We ran DFT (PBEsol) on Sr2NbSnO6 (space group #123) and found that its density of states within about 0.2 eV of the Fermi energy is 0.313 states/eV per atom.

When CdHgSe2 (space group P-4m2) is calculated with PBE0, the computed direct gap Eg,dir is 1.030 eV.